Relaxed structures from a DFT study of SiH2I2 adsorbed on Si(111), with one Cl on each top Si atom

They can include metastable forms and reference structures, such as a clean host or a free molecule. Learned potentials proposed many of the starting structures, and made any amorphous part.

A slab (Cl9H11I2Si55), relaxed in r2SCAN+rVV10 with the first 27 atoms held:
77
Lattice="11.531 0 0 -5.7655 9.9862 0 0 0 32" pbc="T T F"
H 1.921 1.11 5
H 5.765 1.11 5
H 9.609 1.11 5
H 0 4.439 5
H 3.843 4.439 5
H 7.687 4.439 5
H -1.922 7.767 5
H 1.921 7.767 5
H 5.765 7.767 5
Si 1.922 1.11 6.495
Si 5.766 1.11 6.495
Si 9.609 1.11 6.495
Si 0 4.438 6.495
Si 3.844 4.438 6.495
Si 7.687 4.438 6.495
Si -1.922 7.767 6.495
Si 1.922 7.767 6.495
Si 5.766 7.767 6.495
Si 0 0 7.28
Si 3.844 0 7.28
Si 7.687 0 7.28
Si -1.922 3.329 7.28
Si 1.922 3.329 7.28
Si 5.766 3.329 7.28
Si -3.844 6.657 7.28
Si 0 6.657 7.28
Si 3.844 6.657 7.28
Si 0.001 0 9.629
Si 7.688 0 9.629
Si -1.921 3.329 9.628
Si 1.923 3.329 9.628
Si 5.766 3.328 9.629
Si 0 6.657 9.629
Si 3.845 6.658 9.629
Si 7.687 6.656 9.628
Si -1.922 9.985 9.628
Si 0.001 2.22 10.414
Si 3.845 2.218 10.413
Si 7.689 2.219 10.416
Si -1.922 5.548 10.415
Si 1.924 5.548 10.414
Si 5.766 5.546 10.417
Si -3.843 8.874 10.415
Si 0.001 8.876 10.415
Si 3.845 8.877 10.416
Si 0.001 2.22 12.769
Si 3.845 2.218 12.767
Si 7.689 2.219 12.772
Si -1.923 5.548 12.77
Si 1.924 5.547 12.768
Si 5.764 5.546 12.773
Si -3.843 8.873 12.77
Si 0 8.875 12.77
Si 3.845 8.877 12.772
Si 1.923 1.107 13.534
Si 5.767 1.108 13.539
Si 9.612 1.11 13.542
Si 0.001 4.44 13.535
Si 3.843 4.434 13.544
Si 7.688 4.438 13.543
Si -1.92 7.767 13.543
Si 1.923 7.767 13.538
Si 5.766 7.765 13.543
Cl 1.932 1.096 15.596
Cl 5.767 1.112 15.6
Cl 9.623 1.117 15.606
Cl 3.833 4.423 15.605
Cl 7.687 4.437 15.605
Cl 0.004 4.456 15.598
Cl -1.917 7.768 15.605
Cl 1.925 7.765 15.6
Cl 5.763 7.76 15.605
H 0.783 2.718 17.994
I 1.903 5.59 18.942
I 3.775 2.01 18.958
Si 1.638 3.172 19.109
H 1.038 2.865 20.422

A slab (Cl9H11I2Si55), relaxed in r2SCAN+rVV10 with the first 27 atoms held:
77
Lattice="11.531 0 0 -5.7655 9.9862 0 0 0 32" pbc="T T F"
H 1.921 1.11 5
H 5.765 1.11 5
H 9.609 1.11 5
H 0 4.439 5
H 3.843 4.439 5
H 7.687 4.439 5
H -1.922 7.767 5
H 1.921 7.767 5
H 5.765 7.767 5
Si 1.922 1.11 6.495
Si 5.766 1.11 6.495
Si 9.609 1.11 6.495
Si 0 4.438 6.495
Si 3.844 4.438 6.495
Si 7.687 4.438 6.495
Si -1.922 7.767 6.495
Si 1.922 7.767 6.495
Si 5.766 7.767 6.495
Si 0 0 7.28
Si 3.844 0 7.28
Si 7.687 0 7.28
Si -1.922 3.329 7.28
Si 1.922 3.329 7.28
Si 5.766 3.329 7.28
Si -3.844 6.657 7.28
Si 0 6.657 7.28
Si 3.844 6.657 7.28
Si 0.002 0.001 9.629
Si 3.845 0 9.628
Si 7.689 0 9.629
Si -1.92 3.33 9.629
Si 1.923 3.329 9.628
Si 5.767 3.329 9.629
Si -3.842 6.658 9.629
Si 0.001 6.657 9.628
Si 3.846 6.658 9.628
Si 0.003 2.22 10.416
Si 3.846 2.219 10.413
Si 7.69 2.219 10.415
Si -1.92 5.548 10.416
Si 1.924 5.548 10.413
Si 5.768 5.548 10.416
Si -3.842 8.876 10.416
Si 0.001 8.876 10.413
Si 3.846 8.877 10.415
Si 0.004 2.221 12.773
Si 3.848 2.219 12.767
Si 7.691 2.22 12.77
Si -1.92 5.55 12.772
Si 1.926 5.55 12.768
Si 5.768 5.548 12.771
Si -3.842 8.876 12.772
Si 0.002 8.877 12.767
Si 3.847 8.878 12.77
Si 1.927 1.11 13.539
Si 5.77 1.109 13.537
Si 9.613 1.111 13.541
Si 0.004 4.442 13.538
Si 3.847 4.437 13.538
Si 7.69 4.438 13.543
Si -1.918 7.768 13.543
Si 1.925 7.769 13.538
Si 5.768 7.766 13.543
Cl 1.941 1.113 15.603
Cl 5.769 1.109 15.597
Cl 9.617 1.112 15.605
Cl 3.854 4.438 15.6
Cl 7.69 4.435 15.605
Cl 0.014 4.455 15.602
Cl -1.916 7.771 15.605
Cl 1.924 7.765 15.598
Cl 5.765 7.765 15.605
H 1.117 3.004 17.956
I 4.024 2.091 18.988
I 2.364 5.775 19.016
Si 1.957 3.374 19.11
H 1.295 3.067 20.393

A slab (Cl9H11I2Si55), relaxed in r2SCAN+rVV10 with the first 27 atoms held:
77
Lattice="11.531 0 0 -5.7655 9.9862 0 0 0 32" pbc="T T F"
H 1.921 1.11 5
H 5.765 1.11 5
H 9.609 1.11 5
H 0 4.439 5
H 3.843 4.439 5
H 7.687 4.439 5
H -1.922 7.767 5
H 1.921 7.767 5
H 5.765 7.767 5
Si 1.922 1.11 6.495
Si 5.766 1.11 6.495
Si 9.609 1.11 6.495
Si 0 4.438 6.495
Si 3.844 4.438 6.495
Si 7.687 4.438 6.495
Si -1.922 7.767 6.495
Si 1.922 7.767 6.495
Si 5.766 7.767 6.495
Si 0 0 7.28
Si 3.844 0 7.28
Si 7.687 0 7.28
Si -1.922 3.329 7.28
Si 1.922 3.329 7.28
Si 5.766 3.329 7.28
Si -3.844 6.657 7.28
Si 0 6.657 7.28
Si 3.844 6.657 7.28
Si 3.844 0 9.629
Si 7.688 -0.001 9.629
Si -1.922 3.329 9.628
Si 1.922 3.328 9.628
Si 5.766 3.329 9.629
Si -3.844 6.658 9.628
Si 0.001 6.658 9.628
Si 3.845 6.657 9.628
Si -5.765 9.985 9.629
Si 0.001 2.218 10.413
Si 3.844 2.218 10.416
Si 7.688 2.219 10.415
Si -1.922 5.548 10.413
Si 1.924 5.548 10.412
Si 5.767 5.547 10.417
Si -3.843 8.877 10.417
Si 0.001 8.876 10.416
Si 3.844 8.875 10.415
Si 0 2.217 12.767
Si 3.843 2.218 12.772
Si 7.686 2.219 12.77
Si -1.923 5.548 12.766
Si 1.924 5.547 12.765
Si 5.768 5.546 12.773
Si -3.843 8.877 12.774
Si 0.001 8.875 12.772
Si 3.844 8.873 12.771
Si 1.921 1.11 13.545
Si 5.766 1.108 13.542
Si 9.609 1.107 13.534
Si 0.001 4.438 13.528
Si 3.845 4.437 13.54
Si 7.691 4.436 13.543
Si -1.921 7.766 13.541
Si 1.922 7.763 13.544
Si 5.768 7.765 13.543
Cl 1.916 1.126 15.608
Cl 5.765 1.11 15.605
Cl 9.607 1.102 15.598
Cl 3.841 4.438 15.602
Cl 7.708 4.438 15.605
Cl 0.012 4.451 15.59
Cl -1.916 7.76 15.603
Cl 1.921 7.756 15.605
Cl 5.77 7.765 15.606
H -1.014 2.502 18.048
I 1.85 3.619 19.004
I -1.73 5.5 18.983
Si -0.569 3.363 19.161
H -0.887 2.772 20.475

A slab (Cl9H11I2Si55), relaxed in r2SCAN+rVV10 with the first 27 atoms held:
77
Lattice="11.531 0 0 -5.7655 9.9862 0 0 0 32" pbc="T T F"
H 1.921 1.11 5
H 5.765 1.11 5
H 9.609 1.11 5
H 0 4.439 5
H 3.843 4.439 5
H 7.687 4.439 5
H -1.922 7.767 5
H 1.921 7.767 5
H 5.765 7.767 5
Si 1.922 1.11 6.495
Si 5.766 1.11 6.495
Si 9.609 1.11 6.495
Si 0 4.438 6.495
Si 3.844 4.438 6.495
Si 7.687 4.438 6.495
Si -1.922 7.767 6.495
Si 1.922 7.767 6.495
Si 5.766 7.767 6.495
Si 0 0 7.28
Si 3.844 0 7.28
Si 7.687 0 7.28
Si -1.922 3.329 7.28
Si 1.922 3.329 7.28
Si 5.766 3.329 7.28
Si -3.844 6.657 7.28
Si 0 6.657 7.28
Si 3.844 6.657 7.28
Si -0.001 0.001 9.628
Si 3.844 0 9.627
Si 7.687 0.001 9.628
Si -1.922 3.328 9.629
Si 1.922 3.328 9.629
Si 5.765 3.328 9.629
Si -3.845 6.657 9.628
Si 0 6.657 9.628
Si 3.843 6.657 9.629
Si 0 2.219 10.418
Si 3.844 2.218 10.418
Si 7.687 2.219 10.418
Si -1.922 5.547 10.414
Si 1.922 5.546 10.415
Si 5.766 5.546 10.414
Si -3.844 8.877 10.411
Si 0.001 8.877 10.411
Si 3.844 8.877 10.413
Si 0 2.22 12.776
Si 3.843 2.217 12.774
Si 7.686 2.219 12.776
Si -1.923 5.547 12.769
Si 1.922 5.546 12.77
Si 5.764 5.546 12.769
Si -3.847 8.877 12.764
Si 0.002 8.877 12.764
Si 3.844 8.878 12.767
Si 1.922 1.107 13.545
Si 5.766 1.106 13.546
Si 9.61 1.109 13.543
Si 0 4.441 13.545
Si 3.844 4.436 13.543
Si 7.687 4.44 13.542
Si -1.922 7.769 13.526
Si 1.923 7.766 13.534
Si 5.764 7.765 13.535
Cl 1.925 1.093 15.607
Cl 5.765 1.092 15.607
Cl 9.611 1.105 15.607
Cl 3.844 4.436 15.605
Cl -0.004 4.454 15.609
Cl 7.69 4.45 15.607
Cl -1.921 7.788 15.587
Cl 1.92 7.76 15.595
Cl 5.773 7.761 15.595
H -2.174 5.785 18.087
I 0.052 7.929 19.007
I -3.959 8.319 18.983
Si -2.086 6.772 19.181
H -2.157 6.13 20.507
